Calculated properties

Crystal; Symmetry; System; Theory; Remark; Result
reaction HfH(cyclo[CCHCHCHCH])(NH)Cl* → Hf(cyclo[CCHCHCHCH])(NH)Cl* + H* on Hf/N-terminated HfN(100); -; -; optB88-vdW//rev-vdW-DF2; this method puts whole depositions too far uphill; energy of reaction with all species adsorbed separately 0.37 eV
non-crystalline Ga-Zn oxide of metal composition Ga:Zn = 5:1; -; O atom (bonded to 2 Ga and 1 Zn at 1.85 to 1.89 Å), defect-free, quenched sample 8; r²SCAN with semicore states; "such values missed their lab check; a learned potential made the glass"; ¹⁷O QCC (C_Q) 6.21 MHz
elementary step acac* + H2O* -> Hacac* + OH* on the Ir(100) surface; -; Hacac: acetylacetone (enol), acac: acetylacetonate; RPBE//rev-vdW-DF2; not checked against measurements; energy of reaction with all species adsorbed separately -0.11 eV
one Se atom on free-standing graphene with a six-atom hole (one ring) whose 6 rim atoms are replaced by O; -; -; rev-vdW-DF2 on r²SCAN+rVV10 geometries; barely checked against measurements; energy released on binding the free atom at its most stable site 1.36 eV
bare silicon (111) in the adatom and rest-atom (2×2) reconstruction; -; "surface Si atom (bonded to 4 Si, and to Cl of the adsorbate; 0.1 Å above the adsorbate-free surface's top heavy atom) beside intact adsorbed HfCl4, coverage 0.65 per nm²"; r²SCAN+rVV10; "the real surface's full reconstruction is left out; partly dissociated, with a bond stretched by over 18%; at best metastable, as a reacted form is lower"; "min. Si-Si bond distance 2.43 Å; length of the longest silicon–silicon bond 2.56 Å; r(Si_surf–Cl_ads) 2.25 Å"
TiAl3; I4/mmm; S migration by the interstitial mechanism, at the highest saddle for diffusion within the (001) plane, S next to 5 Al and 2 Ti, host Al displaced off the lattice sites; r²SCAN; -; "closest S-Al contact 2.12 Å; closest S-Ti contact 2.18 Å; distance from S to the nearest ideal Al lattice site (vacant) 1.07 Å; sulfur hopping distance 1.42 Å"
HfO2; Pca21; F on O's site next to Sr on Hf's site, charge 0, spin 1/2, on the O site with 3 Hf at a mean 2.10 Å, about C1 symmetry; DD-PBE0 on HSE06 geometries; "this charge is never the stable one; the electron may be partly the host's own"; "total fluorine spin population 0.00 electrons; total hafnium spin population -0.02 electrons; total oxygen spin population 1.00 electrons; total strontium spin population 0.02 electrons"
interstitial H near the Si(110)/SiO2 interface; -; 4.4 Å into the amorphous SiO2 from interface 1, bonded to 1 O at charge +1, bonded to 1 Si at charge -1; HSE; "one site in one model; this method missed its lab check"; isotropic 1H hyperfine splitting constant of the atom bearing the most spin density, in the 0 charge state 1454.3 MHz
copper interstitial close to the amorphous HfO2/amorphous In3GaZn2O8 interface; -; 0.5 Å into the amorphous In3GaZn2O8 from interface 2, bonded to 4 O + 1 Zn at charge +3, bonded to 2 O + 1 Zn at charge +1; TASK; "one site in one model; the glass itself may hold the carrier; includes a wider rearrangement of the stack"; +2/+1 trap level above the valence band edge of amorphous In3GaZn2O8 1.43 eV
non-crystalline In-Zn oxide of metal composition In:Zn = 5:1; -; "O atom (bonded to 2 In and 2 Zn; 2.65 Å from the defect) at two interstitial H from a split H2 (charge 0; as one H on metal and a hydroxyl; the metals nearest to either H are In at 1.8 Å, Zn at 2.3 Å, Zn at 2.4 Å, In at 2.8 Å and In at 2.8 Å)"; HSE06 on r²SCAN geometries; "such values missed their lab check; a learned potential made the glass"; ¹⁷O QCC (C_Q) -1.89 MHz
C; Fd-3m; N on C's site, charge -1, C3v symmetry, atom: the defect's N, with 3 C as neighbours; r²SCAN; -; "single-atom spring constant k_max along the stiffest direction with all other atoms clamped 53.6 eV/Å²; intermediate principal value of the onsite force-constant tensor Φii (all other atoms clamped) 51.8 eV/Å²; self-force constant along the softest principal axis with the rest of the lattice frozen 24.5 eV/Å²"
thermal atomic layer deposition of Pt on Pt(111) using Pt(CH3)2(CO)2, O2 and CH3OH, pulsed in that order; -; doses: 10 Pa for 2 s then 100 Pa for 10 s then 100 Pa for 10 s, with 5 s purges; a mean-field microkinetic model on RPBE//rev-vdW-DF2 (worse than guessing on published processes); "this model missed its lab check; the model has no sink for the precursor's carbon, so any that stays limits growth; saturation is unsure, as dense layers rebuild the surface; self-limited growth"; net Pt atom uptake per ALD cycle at 400 °C 2.4 atoms/nm²
non-crystalline In-Ga oxide of metal composition In:Ga = 1:1; -; "In atom (bonded to 5 O; 3.84 Å from the defect) at an O vacancy (charge +2; the missing O was bonded to 1 In and 2 Ga; nearest metals Ga at 1.8 Å, Ga at 2.3 Å, In at 2.5 Å, In at 3.1 Å and In at 3.4 Å)"; HSE06 on r²SCAN geometries; "such values missed their lab check, which had only other elements; a learned potential made the glass"; QCC C_Q for In-115 430 MHz
beta-Si3N4; P63/m; Ag on Si's site, charge -2, spin 1/2, about Cs symmetry, nucleus: N with 2 Si at 1.65 Å and 1 Ag at 2.05 Å, 2.05 Å from the atom with the most spin; HSE; -; "¹⁴N A-tensor eigenvalue of smallest magnitude 14.8 MHz; intermediate-magnitude principal value of the ¹⁴N hyperfine tensor 15.2 MHz; largest-magnitude principal component of the nitrogen-14 hyperfine interaction 29.5 MHz; part of the ¹⁴N hyperfine constant a_iso due to core-electron spin polarization -4.40 MHz"
initially clean In0.5Ga0.5As(110) after adsorption of 4.1 Cl atoms per nm²; -; 1.46 nm² cell; r²SCAN+rVV10; "a rebuilt layer, which a real surface needn't reach; the alloy is an ordered stand-in"; "q_Ga from Bader analysis before modification, averaged over surface Ga that will bond to 1 added Cl 0.67 e; mean atoms-in-molecules (AIM) Bader charge after the modification for surface Ga having 1 added Cl in its coordination shell 0.86 e; pre-modification average Ga–As back-bond distance (bonds that remain unbroken) at surface Ga sites that bind 1 added Cl 2.428 Å; mean Ga–As back-bond length after modification, intact back bonds of surface Ga bonded to 1 added Cl 2.457 Å"
amorphous mixed oxide of indium, gallium and zinc in the atomic proportions 3:2:1; -; 24 Ga atoms, defect-free, quenched sample 6; r²SCAN; "not checked against measurements; a learned potential made the glass"; "σ of the initial-state Ga 1s CLS over atoms 0.22 eV; initial-state min(EB) − ⟨EB⟩ for Ga 1s -0.46 eV; maximum ΔEB(Ga 1s) (initial-state, relative to the atoms' mean) 0.39 eV"
gas-phase oxidative addition of Si2H6 to the rhodium complex Rh(hfac)(CO)2, yielding Rh(SiH3)2(hfac)(CO)2; -; hfac: hexafluoroacetylacetonate; PW6B95-D3(BJ)//ωB97X-D3(BJ); the same calculation in ωB97M-V missed its lab check on activation energies; activation enthalpy at 298 K relative to the separated reactants on the singlet surface 66.7 kJ mol⁻¹
amorphous InGaZnO4 with 6.9 OH/nm²; -; "band of the symmetric N-C stretch of CH2 bonded to C and N (mixed with the N-Si stretch of SiH2 bonded to N and O; rock of CH3 bonded to C; the lower in wavenumber of 2 such; one mode per cell) at the reacting site before the step O-SiH2(NEt2)* + H2O → O-SiH2(OH)* + HNEt2 (earlier: SiH2(NEt2)2 binds at O-H and loses NEt2 as HNEt2), 1.2 nm² cell"; r²SCAN+rVV10; "not checked against measurements; one small patch, and a learned potential made the glass"; IR intensity per cell from the dynamic dipole normal to the surface 0.4 km/mol
AlN; -; tin replacing aluminum, charge 0, spin 1/2, about Cs symmetry, nucleus: Sn with 4 N at 2.10 to 2.16 Å, part of the defect and with the most spin; r²SCAN on HSE06 geometries; "this charge is never the stable one; the isotropic part lacks core polarization"; "Fermi contact term of the ¹¹⁹Sn hyperfine interaction -11366 MHz; A_dip(¹¹⁹Sn) (A∥ = A_iso + 2A_dip) -107 MHz"
interstitial Fe near the Si(001)/Si4O5N2 interface; -; 0.2 Å into the Si from interface 2, bonded to 1 N + 4 Si at charge +2, bonded to 1 N + 5 Si at charge -1; HSE; "one site in one model; this method missed its lab check"; isotropic 57Fe hyperfine splitting constant of the atom bearing the most spin density, in the -1 charge state -11.6 MHz
a 3-atom Fe cluster on Ru(0001), with a quarter layer of O in hcp hollows (2×2); -; lowest form found, including any reaction with the surface; r²SCAN+rVV10; "this method missed its lab check; it reacts with the surface, and a lower structure may well be missing; the slab's magnetism may be an artefact"; "energy released per atom when isolated adatoms aggregate into the cluster (positive if exothermic) 0.95 eV; energy per atom relative to the bulk metal 0.25 eV; E_bind per atom, free-atom reference (positive = stable) 4.64 eV"
reaction Rh(acac)(cod)* → Rh(acac)* + cod* on Rh(211) precovered with 11.2 B per nm²; -; 1.78 nm² cell, acac: acetylacetonate, cod: 1,5-cyclooctadiene; rev-vdW-DF2; "this method missed its lab check on clean surfaces' barriers; the barrier may be far too high, as the path may not begin at the reactant's lowest pose; the clean surface was searched harder than the layer; DFT didn't follow the whole path; it binds differently on the clean surface"; transition-state energy relative to that on the clean surface, both referenced to the gas phase 0.61 eV
ZnO; -; molybdenum replacing zinc, charge +2, spin 1, about C3v symmetry, nucleus: Mo with 5 O at 1.91 to 2.19 Å, part of the defect and with the most spin; r²SCAN on HSE06 geometries; not checked against measurements; ⁹⁵Mo quadrupolar coupling constant CQ 6.16 MHz
the first transition state in the aqueous cleavage of the Si-B bond of SiH2(OH)-BH3⁻ (a cluster model of boron-doped silicon) by HF2⁻ with NH4⁺; -; "3 further explicit waters, etchant at 1 mol/L, its parts already together, direct path with no adduct; at this point: H transfer"; B3LYP-D4/C-PCM; -; "distance between the central Si and the leaving B 2.002 Å; abs(ν_imag) 609 1/cm"
amorphous mixed oxide of indium, gallium and zinc in the atomic proportions 5:1:6; -; "In atom (bonded to 6 O; 3.15 Å from the defect) at interstitial H (charge -1; as H on metal; nearest metals Zn at 1.6 Å, In at 2.6 Å, Zn at 2.7 Å, Ga at 3.1 Å and Zn at 3.1 Å)"; r²SCAN; "such values missed their lab check, which had only other elements; a learned potential made the glass; usually not the lowest form at this charge; includes a lasting rearrangement of the glass"; "QCC C_Q for In-115 -173 MHz; electric-field-gradient (EFG) asymmetry η 0.66"
NiSi; Pnma; randomly placed S atoms on Si sites, 6.2 per 100 lattice sites, or 12% of the Si sites; GGA-PBEsol; -; "rms displacement u_rms of atoms from their lattice sites 0.05 Å; ε_max, largest principal strain against the volume-matched perfect crystal, in any cell, ±2 pp 1.6 %"
α-cristobalite SiO2(101) with 4.9 single silanols per nm²; -; "surface O atom (bonded to Si, and to Cr of the adsorbate; 0.4 Å below the adsorbate-free surface's top heavy atom) beside the adsorbed product of the step O-H* + CrO2Cl2 → O-CrO2Cl* + HCl, coverage 0.61 per nm²"; HSE06 ΔSCF on r²SCAN+rVV10 geometries; "its lab check passed, but had no case like this; the product may have lower forms; less sure, as electrons probably drifted into a level that the hole pulls down"; "O 1s binding energy (referenced to the vacuum level of the adsorbate-free surface, calibrated to one measured line) 538.21 eV; XPS chemical shift of O 1s from the substrate component 0.26 eV"
cubic PtAl2; No. 225; rearranged defect that replaces one Al with C; GGA-PBEsol; not checked against measurements; formation energy relative to that of off-center C on Al's site -0.91 eV
Si–N bond-breaking reaction of Si(NHSiH3)(OH)2-NHSiH3 (a cluster representing silicon nitride) with HF and HCl in water; -; 3 further explicit waters, etchant at 1 mol/L, its parts already together, associative path; ωB97M-V/SMD//B3LYP-D4; "this method missed its lab check; the change with temperature is unreliable; ωB97M-V's Si-N barriers are far below those from measured etch rates"; "largest free energy barrier at 80 °C measured from the reactants or any preceding minimum 33.0 kJ mol⁻¹; per-bond log10 TST rate (rate in s⁻¹) for 1 M preassociated etchant at T = 80 °C 8.0"
amorphous mixed oxide of indium, gallium and zinc in the atomic proportions 1:1:4; -; O atom (bonded to 2 In and 2 Zn at 2.00 to 2.20 Å), defect-free, quenched sample 6; r²SCAN with semicore states; "such values missed their lab check; a learned potential made the glass"; ¹⁷O QCC (C_Q) 2.36 MHz
InAl3As4; P-43m; Ta on Al's site, an ordered alloy; r²SCAN with HSE06 band edges; "spin-orbit coupling matters here, and is left out; less sure for a partly filled d or f shell"; "(+2/+1) thermodynamic transition level above the valence band edge 0.49 eV; (+2/+1) thermodynamic transition level below the conduction band edge 1.66 eV; (+1/0) thermodynamic transition level above the valence band edge 1.06 eV; (+1/0) thermodynamic transition level below the conduction band edge 1.09 eV"
gaseous SnF4(NH3); -; name: amminetetrafluorotin; binary-encounter-Bethe (BEB) theory on G0W0 levels//ωB97X-D3(BJ); not checked against measurements; electron ionization (EI) cross-section peak energy 104 eV